Computed values

At the DFT (r2SCAN) level, HfTi$_{3}$Al$_{8}$ (Cm, monoclinic) shows a mean distance d$_{avg}$ of the 12 nearest atoms from the Hf site of 2.865 Å.